Relaxed structures from a DFT study of the reaction O-H* + Mn(MeCp)(CO)3 → O-Mn(CO)3* + MeCpH (first ligand exchange) on α-cristobalite SiO2(101) with 4.9 single silanols per nm²

They can include metastable forms and reference structures, such as a clean host or a free molecule. Learned potentials proposed many of the starting structures, and made any amorphous part.

A molecule (C9H7MnO3), relaxed in r2SCAN+rVV10:
20
C9H7MnO3
Mn -0.367 -0.72 -0.456
C 1.414 0.461 -0.287
C 0.479 0.91 0.688
C 0.701 0.97 2.161
C -0.682 1.352 -0.006
C -0.456 1.191 -1.406
C 0.835 0.642 -1.579
H 2.393 0.058 -0.078
H 1.145 1.931 2.428
H -0.235 0.869 2.708
H 1.379 0.184 2.493
H -1.575 1.746 0.453
H -1.154 1.429 -2.192
H 1.295 0.387 -2.52
C -0.555 -1.64 1.049
O -0.662 -2.208 2.046
C -2.012 -1.114 -0.989
O -3.086 -1.338 -1.341
C 0.332 -2.112 -1.305
O 0.811 -2.997 -1.865

A slab (C9H23MnO67Si32), relaxed in r2SCAN+rVV10 with the first 40 atoms held:
132
Lattice="12.8567 0 0 -2.0524 12.6918 0 0 0 27.5" pbc="T T F"
H 7.08 2.814 6
H 3.353 5.987 6
H -0.375 9.16 6
H 8.755 12.333 6
H 1.73 0.184 6.474
H 10.859 3.357 6.474
H 7.132 6.53 6.474
H 3.405 9.703 6.474
O 5.86 1.102 7.332
O 2.133 4.275 7.332
O 11.262 7.448 7.332
O 7.535 10.621 7.332
Si 6.589 2.542 7.355
Si 2.862 5.715 7.355
Si -0.866 8.888 7.355
Si 8.264 12.061 7.355
Si 2.254 0.295 7.843
O 9.267 0.518 7.773
Si 11.383 3.467 7.843
O 5.539 3.691 7.773
Si 7.656 6.64 7.843
O 1.812 6.864 7.773
Si 3.929 9.813 7.843
O 10.941 10.037 7.773
O 0 2.816 7.898
O 9.129 5.989 7.898
O 5.402 9.162 7.898
O 1.675 12.335 7.898
Si 5.232 0.017 8.345
O 2.383 1.84 8.29
Si 1.505 3.19 8.345
O 11.512 5.013 8.29
Si 10.634 6.363 8.345
O 7.785 8.186 8.29
Si 6.907 9.536 8.345
O 4.058 11.358 8.29
O 7.806 2.577 8.414
O 4.078 5.75 8.414
O 0.351 8.923 8.414
O 9.481 12.096 8.414
Si 9.101 1.719 8.852
O 10.408 2.67 8.865
Si 5.379 4.893 8.852
O 6.68 5.85 8.863
Si 1.651 8.066 8.851
O 2.954 9.021 8.864
Si 10.779 11.238 8.855
O -0.774 12.192 8.865
O 5.249 0.668 9.819
O 1.529 3.8 9.839
O 10.673 6.998 9.826
O 6.933 10.174 9.825
O 8.864 1.155 10.346
O 5.196 4.324 10.35
O 1.463 7.501 10.354
O 10.58 10.671 10.358
O 9.24 5.3 11.224
O 5.473 8.51 11.237
O 1.749 11.685 11.215
Si 4.583 0.417 11.262
O 0.054 2.169 11.29
Si 0.881 3.563 11.295
Si 10.004 6.727 11.262
Si 6.264 9.924 11.265
O 3.562 1.613 11.616
O -0.125 4.79 11.612
O 8.968 7.923 11.589
O 5.249 11.126 11.608
Si 9.369 1.328 11.874
Si 5.673 4.535 11.885
Si 1.935 7.711 11.889
Si 11.05 10.864 11.897
O 10.836 0.683 12.028
O 7.148 3.927 12.123
O 3.405 7.102 12.143
O -0.325 10.267 12.125
O 9.51 2.887 12.287
O 5.792 6.102 12.264
O 2.044 9.276 12.279
O -1.711 12.419 12.314
O 5.75 0.424 12.378
Si 12.355 1.106 12.38
O 2.037 3.572 12.423
Si 8.697 4.278 12.371
O 11.155 6.757 12.401
Si 4.954 7.474 12.377
O 7.431 9.924 12.388
Si 1.221 10.664 12.361
Si 8.742 9.044 12.734
O 8.336 0.546 12.842
Si 3.377 2.729 12.786
O 4.619 3.765 12.828
Si -0.37 5.905 12.758
O 0.882 6.928 12.835
O 10.022 10.032 12.84
Si 5.006 12.249 12.755
O 12.509 1.82 13.83
O 8.918 4.998 13.821
O 5.167 8.162 13.841
O 1.403 11.374 13.814
O 8.405 8.301 14.148
O 3.237 2.034 14.236
H 9.81 4.933 14.188
O -0.688 5.186 14.183
H 8.687 7.38 14.229
H 6.067 8.119 14.192
H 2.291 11.402 14.198
O 4.641 11.535 14.168
H 3.1 1.082 14.274
H -0.308 4.312 14.331
H -0.48 8.893 14.278
H 4.995 10.657 14.345
H -0.129 1.242 14.571
H 2.242 8.677 14.932
C -0.546 8.633 15.323
H 2.065 6.976 15.35
O -1.558 12.315 15.556
C 1.948 7.994 15.729
H 10.137 8.93 15.764
C 0.534 8.216 16.149
C 11.12 8.65 16.111
C -1.076 11.416 16.11
H 2.635 8.126 16.565
O 2.322 11.239 16.726
C 1.266 10.786 16.83
Mn -0.339 10.043 16.926
C 11.463 8.253 17.424
C 0.008 7.992 17.455
H 0.578 7.672 18.313
H 10.787 8.18 18.262
C -0.664 10.715 18.539
O -0.885 11.126 19.591

A slab (C9H23MnO67Si32), relaxed in r2SCAN+rVV10 with the first 40 atoms held:
132
Lattice="12.8567 0 0 -2.0524 12.6918 0 0 0 27.5" pbc="T T F"
H 7.08 2.814 6
H 3.353 5.987 6
H -0.375 9.16 6
H 8.755 12.333 6
H 1.73 0.184 6.474
H 10.859 3.357 6.474
H 7.132 6.53 6.474
H 3.405 9.703 6.474
O 5.86 1.102 7.332
O 2.133 4.275 7.332
O 11.262 7.448 7.332
O 7.535 10.621 7.332
Si 6.589 2.542 7.355
Si 2.862 5.715 7.355
Si -0.866 8.888 7.355
Si 8.264 12.061 7.355
Si 2.254 0.295 7.843
O 9.267 0.518 7.773
Si 11.383 3.467 7.843
O 5.539 3.691 7.773
Si 7.656 6.64 7.843
O 1.812 6.864 7.773
Si 3.929 9.813 7.843
O 10.941 10.037 7.773
O 0 2.816 7.898
O 9.129 5.989 7.898
O 5.402 9.162 7.898
O 1.675 12.335 7.898
Si 5.232 0.017 8.345
O 2.383 1.84 8.29
Si 1.505 3.19 8.345
O 11.512 5.013 8.29
Si 10.634 6.363 8.345
O 7.785 8.186 8.29
Si 6.907 9.536 8.345
O 4.058 11.358 8.29
O 7.806 2.577 8.414
O 4.078 5.75 8.414
O 0.351 8.923 8.414
O 9.481 12.096 8.414
Si 9.101 1.719 8.851
O 10.408 2.67 8.865
Si 5.379 4.892 8.852
O 6.68 5.85 8.863
Si 1.651 8.067 8.853
O 2.954 9.019 8.864
Si 10.779 11.239 8.853
O -0.774 12.193 8.865
O 5.246 0.662 9.821
O 1.532 3.8 9.838
O 10.671 6.999 9.826
O 6.935 10.173 9.826
O 8.865 1.154 10.345
O 5.198 4.323 10.351
O 1.456 7.51 10.359
O 10.584 10.668 10.353
O 9.242 5.302 11.229
O 5.474 8.505 11.231
O 1.749 11.676 11.225
Si 4.582 0.408 11.265
O 0.046 2.179 11.288
Si 0.882 3.566 11.294
Si 10.006 6.729 11.264
Si 6.263 9.92 11.265
O 3.56 1.605 11.616
O -0.118 4.798 11.608
O 8.971 7.925 11.596
O 5.247 11.122 11.608
Si 9.369 1.327 11.873
Si 5.673 4.531 11.886
Si 1.933 7.712 11.894
Si 11.052 10.87 11.89
O 10.837 0.682 12.028
O 7.149 3.927 12.126
O 3.404 7.099 12.132
O -0.329 10.266 12.134
O 9.511 2.885 12.284
O 5.789 6.099 12.268
O 2.041 9.272 12.303
O -1.704 12.427 12.296
O 5.751 0.42 12.379
Si 12.356 1.108 12.375
O 2.037 3.568 12.422
Si 8.699 4.278 12.373
O 11.16 6.761 12.4
Si 4.952 7.472 12.372
O 7.425 9.918 12.393
Si 1.217 10.66 12.375
Si 8.744 9.05 12.739
O 8.336 0.544 12.84
Si 3.376 2.722 12.786
O 4.62 3.757 12.826
Si -0.368 5.906 12.76
O 0.887 6.925 12.847
O 10.015 10.05 12.832
Si 5.007 12.245 12.756
O 12.514 1.811 13.831
O 8.924 4.992 13.825
O 5.159 8.165 13.835
O 1.399 11.382 13.822
O 3.233 2.026 14.234
H 9.82 4.93 14.184
O -0.7 5.175 14.176
H 8.716 7.395 14.242
H 6.055 8.114 14.195
O 8.43 8.313 14.161
H 2.281 11.377 14.221
O 4.651 11.532 14.171
H 3.107 1.071 14.267
H -0.314 4.303 14.323
H -1.11 8.902 14.27
H 4.984 10.644 14.335
H -0.093 1.23 14.559
H 1.256 8.129 15.263
C -0.922 8.583 15.283
O -1.454 12.261 15.494
C 0.327 8.18 15.811
C -1.018 11.333 16.035
C 10.973 8.517 16.335
H 9.928 8.772 16.252
O 2.374 10.962 16.713
C 1.289 10.575 16.792
Mn -0.353 9.921 16.853
C 0.164 7.853 17.193
C -1.21 8.068 17.5
H 2.198 7.696 17.844
H 1.251 6.22 18.027
C 1.212 7.311 18.103
H 11.199 7.927 18.473
C -0.669 10.609 18.46
H 1.006 7.567 19.142
O -0.888 11.029 19.509

A slab (C9H23MnO67Si32), relaxed in r2SCAN+rVV10 with the first 40 atoms held:
132
Lattice="12.8567 0 0 -2.0524 12.6918 0 0 0 27.5" pbc="T T F"
H 7.08 2.814 6
H 3.353 5.987 6
H -0.375 9.16 6
H 8.755 12.333 6
H 1.73 0.184 6.474
H 10.859 3.357 6.474
H 7.132 6.53 6.474
H 3.405 9.703 6.474
O 5.86 1.102 7.332
O 2.133 4.275 7.332
O 11.262 7.448 7.332
O 7.535 10.621 7.332
Si 6.589 2.542 7.355
Si 2.862 5.715 7.355
Si -0.866 8.888 7.355
Si 8.264 12.061 7.355
Si 2.254 0.295 7.843
O 9.267 0.518 7.773
Si 11.383 3.467 7.843
O 5.539 3.691 7.773
Si 7.656 6.64 7.843
O 1.812 6.864 7.773
Si 3.929 9.813 7.843
O 10.941 10.037 7.773
O 0 2.816 7.898
O 9.129 5.989 7.898
O 5.402 9.162 7.898
O 1.675 12.335 7.898
Si 5.232 0.017 8.345
O 2.383 1.84 8.29
Si 1.505 3.19 8.345
O 11.512 5.013 8.29
Si 10.634 6.363 8.345
O 7.785 8.186 8.29
Si 6.907 9.536 8.345
O 4.058 11.358 8.29
O 7.806 2.577 8.414
O 4.078 5.75 8.414
O 0.351 8.923 8.414
O 9.481 12.096 8.414
Si 9.108 1.722 8.847
Si 1.644 8.063 8.848
O 10.408 2.678 8.863
Si 5.377 4.893 8.856
O 6.68 5.847 8.863
O 2.953 9.014 8.866
Si 10.782 11.238 8.85
O -0.774 12.195 8.864
O 5.256 0.646 9.83
O 1.537 3.839 9.819
O 10.669 7.012 9.818
O 6.909 10.135 9.85
O 8.94 1.15 10.349
O 1.383 7.478 10.328
O 10.597 10.664 10.348
O 5.197 4.323 10.359
O 0.106 2.155 11.224
O 9.199 5.356 11.22
Si 4.607 0.382 11.281
Si 0.877 3.579 11.261
Si 9.999 6.764 11.257
Si 6.287 9.919 11.326
O 1.789 11.648 11.258
O 5.495 8.512 11.372
O 3.58 1.58 11.627
O -0.157 4.767 11.608
O 8.988 7.975 11.594
O 5.3 11.152 11.667
Si 1.929 7.643 11.841
Si 9.435 1.387 11.869
Si 5.673 4.521 11.897
O 3.391 6.979 11.937
Si -1.752 10.869 11.873
O 10.9 0.765 12.139
O 7.153 3.913 12.126
O -0.288 10.237 12.096
O 9.551 2.953 12.241
O 2.083 9.201 12.239
O 5.778 6.077 12.308
O -1.629 12.433 12.252
O 5.771 0.406 12.403
Si 12.456 1.121 12.368
O 2.04 3.593 12.385
Si 8.692 4.316 12.36
O 11.158 6.764 12.384
Si 4.874 7.419 12.403
O 7.472 9.941 12.434
Si 1.263 10.583 12.37
Si -0.384 5.898 12.746
O 8.387 0.621 12.833
Si 3.355 2.725 12.753
O 4.637 3.703 12.835
O 0.9 6.875 12.83
Si 8.807 9.08 12.764
O 10.052 10.11 12.835
Si 5.07 12.3 12.788
O -0.164 1.801 13.832
O 8.905 5.005 13.824
O 4.749 7.991 13.899
O 1.464 11.23 13.85
H 9.817 5.021 14.148
H 0.744 1.756 14.166
O 2.976 2.039 14.182
O -0.752 5.187 14.166
H 8.592 7.406 14.241
O 8.654 8.367 14.211
H 8.114 12.029 14.247
H 2.315 11.076 14.276
O 4.802 11.674 14.257
H 3.459 1.25 14.446
H -0.311 4.356 14.369
H 5.475 8.287 14.456
H 5.537 11.564 14.874
H 8.871 1.742 15.049
H 10.465 2.491 15.109
C 8.48 12.14 15.256
H 9.502 10.186 15.638
C 9.745 1.898 15.679
C 9.236 11.172 15.985
C 10.386 0.609 16.069
O 6.237 9.089 16.095
C 6.691 10.086 16.468
H 9.444 2.472 16.555
Mn 7.424 11.589 17.04
O 6.99 0.434 17.245
C 9.542 11.724 17.249
C 5.901 12.5 17.161
C 11.034 0.343 17.307
H 10.091 11.234 18.038
H 11.093 1.025 18.141
C 7.287 11.067 18.734
O 7.226 10.733 19.832

A slab (C9H23MnO67Si32), relaxed in r2SCAN+rVV10 with the first 40 atoms held:
132
Lattice="12.8567 0 0 -2.0524 12.6918 0 0 0 27.5" pbc="T T F"
H 7.08 2.814 6
H 3.353 5.987 6
H -0.375 9.16 6
H 8.755 12.333 6
H 1.73 0.184 6.474
H 10.859 3.357 6.474
H 7.132 6.53 6.474
H 3.405 9.703 6.474
O 5.86 1.102 7.332
O 2.133 4.275 7.332
O 11.262 7.448 7.332
O 7.535 10.621 7.332
Si 6.589 2.542 7.355
Si 2.862 5.715 7.355
Si -0.866 8.888 7.355
Si 8.264 12.061 7.355
Si 2.254 0.294 7.843
O 9.266 0.518 7.774
Si 11.383 3.467 7.843
O 5.539 3.691 7.774
Si 7.656 6.64 7.843
O 1.812 6.864 7.774
Si 3.929 9.813 7.843
O 10.942 10.037 7.774
O 0 2.816 7.898
O 9.129 5.989 7.898
O 5.402 9.162 7.898
O 1.675 12.335 7.898
Si 5.232 0.017 8.345
O 2.383 1.84 8.29
Si 1.505 3.19 8.345
O 11.512 5.013 8.29
Si 10.634 6.363 8.345
O 7.785 8.186 8.29
Si 6.907 9.536 8.345
O 4.058 11.358 8.29
O 7.806 2.577 8.414
O 4.078 5.75 8.414
O 0.351 8.923 8.414
O 9.48 12.096 8.414
Si 9.103 1.721 8.848
Si 1.649 8.066 8.85
O 10.41 2.671 8.864
Si 5.379 4.892 8.852
O 6.68 5.849 8.863
O 2.953 9.018 8.866
Si 10.776 11.239 8.851
O -0.772 12.187 8.867
O 5.276 0.643 9.83
O 1.549 3.806 9.835
O 10.685 7.003 9.823
O 6.914 10.158 9.838
O 8.884 1.154 10.341
O 5.196 4.311 10.347
O 1.435 7.497 10.347
O 10.544 10.677 10.349
O 9.26 5.285 11.195
O 1.82 11.636 11.239
Si 4.642 0.374 11.285
O 0.147 2.103 11.26
Si 0.924 3.523 11.292
Si 10.027 6.708 11.26
O 5.504 8.499 11.306
Si 6.291 9.914 11.306
O 3.605 1.56 11.634
O -0.122 4.708 11.633
O 8.992 7.892 11.615
O 5.294 11.119 11.691
Si 9.426 1.334 11.854
Si 5.696 4.507 11.876
Si 1.939 7.658 11.875
Si 11.066 10.829 11.871
O 10.895 0.682 11.984
O -0.312 10.191 12.001
O 7.177 3.898 12.084
O 3.41 7.033 12.059
O 9.57 2.893 12.264
Si 8.721 4.264 12.342
O 5.803 6.07 12.266
O 2.033 9.212 12.322
Si 1.216 10.607 12.325
O -1.666 12.371 12.337
O 5.793 0.384 12.416
Si 12.415 1.069 12.36
O 2.085 3.549 12.414
O 11.184 6.711 12.393
Si 4.939 7.429 12.388
O 7.485 9.898 12.402
O 8.408 0.572 12.839
Si 3.413 2.691 12.785
O 4.666 3.713 12.828
Si -0.356 5.843 12.759
O 0.907 6.853 12.829
Si 8.788 9.017 12.761
O 10.073 10.003 12.847
Si 5.085 12.266 12.826
O 12.544 1.805 13.805
O 8.918 4.99 13.793
O 1.368 11.377 13.754
O 4.994 8.039 13.889
O 3.209 1.991 14.229
H 9.805 4.93 14.171
O -0.67 5.143 14.196
H 8.63 7.338 14.222
O 8.529 8.298 14.197
H 5.825 8.392 14.22
H -0.276 8.824 14.2
H 3.35 1.038 14.267
H -0.346 4.242 14.314
O 4.967 11.649 14.31
H 0.036 1.277 14.532
H 0.95 10.97 14.531
H 4.106 11.418 14.669
H 2.46 8.433 14.894
H 2.089 6.769 15.32
C -0.344 8.655 15.264
C 2.083 7.796 15.693
H 10.374 9.149 15.686
O -1.304 12.447 15.666
C 0.7 8.166 16.105
C 11.332 8.81 16.05
C -0.774 11.523 16.117
H 2.776 7.856 16.532
O 2.765 11.041 16.59
C 1.668 10.695 16.689
Mn 0.002 10.096 16.821
C 0.158 8.046 17.415
C -1.215 8.433 17.376
H 10.963 8.449 18.214
H 0.7 7.708 18.285
C -0.16 10.769 18.461
O -0.272 11.181 19.528

A slab (C3H15MnO67Si32), relaxed in r2SCAN+rVV10 with the first 40 atoms held:
118
Lattice="12.8567 0 0 -2.0524 12.6918 0 0 0 27.5" pbc="T T F"
H 7.08 2.814 6
H 3.353 5.987 6
H -0.375 9.16 6
H 8.755 12.333 6
H 1.73 0.184 6.474
H 10.859 3.357 6.474
H 7.132 6.53 6.474
H 3.405 9.703 6.474
O 5.86 1.102 7.332
O 2.133 4.275 7.332
O 11.262 7.448 7.332
O 7.535 10.621 7.332
Si 6.589 2.542 7.355
Si 2.862 5.715 7.355
Si -0.866 8.888 7.355
Si 8.264 12.061 7.355
Si 2.254 0.295 7.843
O 9.267 0.518 7.773
Si 11.383 3.467 7.843
O 5.539 3.691 7.773
Si 7.656 6.64 7.843
O 1.812 6.864 7.773
Si 3.929 9.813 7.843
O 10.941 10.037 7.773
O 0 2.816 7.898
O 9.129 5.989 7.898
O 5.402 9.162 7.898
O 1.675 12.335 7.898
Si 5.232 0.017 8.345
O 2.383 1.84 8.29
Si 1.505 3.19 8.345
O 11.512 5.013 8.29
Si 10.634 6.363 8.345
O 7.785 8.186 8.29
Si 6.907 9.536 8.345
O 4.058 11.358 8.29
O 7.806 2.577 8.414
O 4.078 5.75 8.414
O 0.351 8.923 8.414
O 9.481 12.096 8.414
Si 1.638 8.066 8.84
Si 10.785 11.241 8.847
Si 9.103 1.717 8.862
O 10.407 2.672 8.863
Si 5.378 4.899 8.865
O 6.685 5.846 8.862
O 2.955 9.005 8.87
O -0.775 12.201 8.86
O 5.237 0.623 9.841
O 1.529 3.833 9.821
O 10.651 6.992 9.825
O 7.032 10.099 9.854
O 1.299 7.503 10.315
O 10.635 10.662 10.343
O 8.897 1.151 10.361
O 5.181 4.435 10.406
O 5.426 8.467 11.144
O 0.034 2.159 11.194
Si 0.835 3.564 11.248
O 9.201 5.306 11.243
Si 6.266 9.862 11.248
Si 4.592 0.353 11.295
Si 9.97 6.734 11.258
O 1.711 11.643 11.259
O 5.3 11.125 11.453
O -0.186 4.769 11.583
O 8.946 7.947 11.568
O 3.609 1.586 11.652
Si 1.817 7.648 11.828
Si 9.33 1.319 11.919
O 3.293 6.995 11.874
Si 11.046 10.9 11.889
Si 5.601 4.615 11.967
O 10.831 0.766 12.143
O 7.08 4.048 12.216
O -0.358 10.266 12.222
O 9.383 2.884 12.328
Si 4.765 7.504 12.259
O 2.015 9.198 12.275
O -1.686 12.466 12.256
O 5.749 0.293 12.415
Si 12.377 1.145 12.36
O 1.987 3.555 12.38
Si 8.652 4.317 12.418
O 11.125 6.759 12.387
Si 1.206 10.611 12.412
O 5.644 6.176 12.466
O 7.29 9.728 12.524
Si -0.436 5.865 12.748
Si 5.025 12.095 12.747
O 8.322 0.458 12.842
Si 3.321 2.726 12.766
O 0.84 6.863 12.839
Si 8.766 9.031 12.763
O 9.899 10.178 12.76
O 4.556 3.766 12.858
H 3.843 9.062 13.478
O 4.594 8.457 13.628
O -0.243 1.869 13.802
O 8.915 5.042 13.852
O 1.518 11.246 13.875
O 4.746 11.153 13.993
O -0.789 5.119 14.148
H 2.455 11.288 14.122
H 0.648 1.791 14.172
O 2.954 2.042 14.196
H 9.818 5.008 14.198
O 8.833 8.313 14.202
H -0.469 4.217 14.27
H 8.692 7.361 14.264
H 3.413 1.237 14.452
Mn 5.729 9.729 14.911
C 6.5 8.275 15.612
C 6.934 10.784 15.665
O 6.91 7.337 16.133
O 7.729 11.455 16.147
C 4.772 9.817 16.371
O 4.142 9.899 17.328

A slab (C3H15MnO67Si32), relaxed in r2SCAN+rVV10 with the first 40 atoms held:
118
Lattice="12.8567 0 0 -2.0524 12.6918 0 0 0 27.5" pbc="T T F"
H 7.08 2.814 6
H 3.353 5.987 6
H -0.375 9.16 6
H 8.755 12.333 6
H 1.73 0.184 6.474
H 10.859 3.357 6.474
H 7.132 6.53 6.474
H 3.405 9.703 6.474
O 5.86 1.102 7.332
O 2.133 4.275 7.332
O 11.262 7.448 7.332
O 7.535 10.621 7.332
Si 6.589 2.542 7.355
Si 2.862 5.715 7.355
Si -0.866 8.888 7.355
Si 8.264 12.061 7.355
Si 2.254 0.295 7.843
O 9.267 0.518 7.773
Si 11.383 3.467 7.843
O 5.539 3.691 7.773
Si 7.656 6.64 7.843
O 1.812 6.864 7.773
Si 3.929 9.813 7.843
O 10.941 10.037 7.773
O 0 2.816 7.898
O 9.129 5.989 7.898
O 5.402 9.162 7.898
O 1.675 12.335 7.898
Si 5.232 0.017 8.345
O 2.383 1.84 8.29
Si 1.505 3.19 8.345
O 11.512 5.013 8.29
Si 10.634 6.363 8.345
O 7.785 8.186 8.29
Si 6.907 9.536 8.345
O 4.058 11.358 8.29
O 7.806 2.577 8.414
O 4.078 5.75 8.414
O 0.351 8.923 8.414
O 9.481 12.096 8.414
Si 5.381 4.896 8.85
Si 1.649 8.061 8.849
Si 9.102 1.717 8.855
O 10.407 2.671 8.866
O 6.682 5.851 8.862
O 2.951 9.019 8.863
Si 10.784 11.238 8.859
O -0.777 12.2 8.861
O 5.207 0.675 9.821
O 1.521 3.817 9.83
O 10.652 7.003 9.824
O 6.946 10.197 9.812
O 1.452 7.432 10.322
O 8.883 1.148 10.355
O 5.209 4.35 10.361
O 10.631 10.671 10.367
O 5.461 8.534 11.185
Si 6.262 9.939 11.241
Si 4.547 0.457 11.278
O 0.045 2.172 11.261
Si 0.84 3.584 11.269
O 9.231 5.326 11.257
Si 9.992 6.758 11.271
O 1.702 11.744 11.278
O -0.175 4.799 11.586
O 8.962 7.957 11.604
O 5.227 11.137 11.566
O 3.563 1.68 11.661
Si 1.933 7.682 11.847
Si 9.369 1.333 11.891
Si 5.687 4.595 11.889
Si 11.095 10.87 11.912
O 10.842 0.718 12.095
O 3.413 7.078 12.097
O 2.057 9.253 12.14
O 7.141 3.961 12.162
O -0.294 10.281 12.206
O 9.483 2.892 12.291
O 5.819 6.162 12.266
Si 4.941 7.514 12.339
O -1.684 12.44 12.3
O 5.763 0.492 12.354
Si 12.378 1.116 12.379
O 1.99 3.616 12.405
Si 8.697 4.299 12.4
O 11.157 6.798 12.394
O 7.412 9.953 12.376
Si 1.279 10.645 12.415
Si -0.384 5.922 12.739
Si 8.737 9.093 12.741
Si 4.983 12.264 12.694
O 8.332 0.523 12.848
Si 3.357 2.836 12.778
O 4.606 3.859 12.836
O 0.897 6.907 12.821
O 10.013 10.079 12.827
O 12.547 1.816 13.843
O 5.127 8.269 13.78
O 1.728 11.203 13.831
O 8.94 4.981 13.859
H 4.755 10.518 14.097
O 4.567 11.471 14.088
H 9.847 4.945 14.192
O -0.73 5.195 14.155
H 6.015 8.215 14.162
O 8.367 8.39 14.162
O 3.15 2.183 14.253
H -0.344 4.327 14.313
H 0.449 1.547 14.37
H 8.763 7.534 14.358
H 3.736 2.503 14.943
Mn 2.672 11.906 15.236
C 5.419 0.757 15.724
O 5.789 1.817 15.997
C 1.217 12.3 16.147
C 3.422 11.184 16.666
O 0.268 12.584 16.727
O 3.887 10.68 17.589

A slab (C3H15MnO67Si32), relaxed in r2SCAN+rVV10 with the first 40 atoms held:
118
Lattice="12.8567 0 0 -2.0524 12.6918 0 0 0 27.5" pbc="T T F"
H 7.08 2.814 6
H 3.353 5.987 6
H -0.375 9.16 6
H 8.755 12.333 6
H 1.73 0.184 6.474
H 10.859 3.357 6.474
H 7.132 6.53 6.474
H 3.405 9.703 6.474
O 5.86 1.102 7.332
O 2.133 4.275 7.332
O 11.262 7.448 7.332
O 7.535 10.621 7.332
Si 6.589 2.542 7.355
Si 2.862 5.715 7.355
Si -0.866 8.888 7.355
Si 8.264 12.061 7.355
Si 2.254 0.295 7.843
O 9.267 0.518 7.773
Si 11.383 3.467 7.843
O 5.539 3.691 7.773
Si 7.656 6.64 7.843
O 1.812 6.864 7.773
Si 3.929 9.813 7.843
O 10.941 10.037 7.773
O 0 2.816 7.898
O 9.129 5.989 7.898
O 5.402 9.162 7.898
O 1.675 12.335 7.898
Si 5.232 0.017 8.345
O 2.383 1.84 8.29
Si 1.505 3.19 8.345
O 11.512 5.013 8.29
Si 10.634 6.363 8.345
O 7.785 8.186 8.29
Si 6.907 9.536 8.345
O 4.058 11.358 8.29
O 7.806 2.577 8.414
O 4.078 5.75 8.414
O 0.351 8.923 8.414
O 9.481 12.096 8.414
Si 1.638 8.067 8.844
Si 10.779 11.241 8.84
Si 9.105 1.717 8.861
O 10.408 2.673 8.862
Si 5.379 4.899 8.866
O 6.686 5.845 8.862
O 2.955 9.006 8.87
O -0.772 12.192 8.864
O 1.538 3.831 9.823
O 10.668 6.994 9.823
O 5.244 0.59 9.857
O 7.042 10.097 9.852
O 1.312 7.523 10.33
O 10.558 10.659 10.322
O 8.912 1.155 10.362
O 5.184 4.442 10.41
O 5.422 8.479 11.14
O 0.098 2.117 11.195
O 9.227 5.288 11.221
Si 6.279 9.863 11.247
Si 4.635 0.339 11.333
Si 0.867 3.54 11.256
Si 9.988 6.717 11.251
O 1.714 11.653 11.331
O 5.328 11.135 11.452
O -0.173 4.725 11.604
O 8.956 7.919 11.565
O 3.67 1.592 11.675
Si 1.822 7.653 11.85
Si 9.363 1.322 11.914
O 3.303 7.015 11.896
Si 11.021 10.857 11.852
Si 5.62 4.629 11.966
O 10.866 0.765 12.124
O -0.388 10.165 12.065
O 7.099 4.056 12.2
O 9.413 2.886 12.329
Si 4.778 7.52 12.27
O 1.985 9.196 12.345
O -1.667 12.411 12.253
O 5.792 0.266 12.449
Si 12.419 1.107 12.354
O 2.022 3.545 12.385
Si 8.672 4.313 12.405
O 11.142 6.734 12.383
Si 1.136 10.588 12.399
O 5.662 6.191 12.463
O 7.309 9.706 12.515
O 8.364 0.469 12.844
Si 3.363 2.732 12.781
Si -0.424 5.839 12.753
O 0.851 6.836 12.845
Si 8.77 8.998 12.761
O 9.91 10.139 12.77
Si 5.084 12.084 12.771
O 4.584 3.788 12.873
H 3.956 9.155 13.48
O 4.634 8.47 13.64
O -0.197 1.818 13.802
O 8.932 5.052 13.834
O 1.292 11.298 13.853
O 4.924 11.124 14.012
H 0.702 1.76 14.156
O 3.004 2.045 14.212
H 9.832 5.01 14.187
O -0.782 5.111 14.162
H 8.69 7.317 14.246
O 8.834 8.27 14.197
H -0.458 4.213 14.296
H 3.497 1.258 14.463
H 1.084 10.793 14.642
Mn 5.801 9.697 14.961
C 6.521 8.207 15.638
C 7.03 10.698 15.745
O 6.913 7.243 16.128
O 7.842 11.336 16.244
C 4.824 9.787 16.404
O 4.166 9.873 17.344
